First-principles data

Compound	Symmetry	System	Theory	Result
inverse Heusler Mn2CoGe	F-43m	+1% uniaxial strain along [001], other dimensions held	CHGNet 0.3.0 (machine-learned potential)	energy relative to the unstrained structure 0.603 meV/atom; axial stress under uniaxial loading (tensile positive) 1.630 GPa
tetragonal Zr₂N₂O	I4/mmm, no. 139	-	GGA-PBEsol	E_f -2.22 eV/atom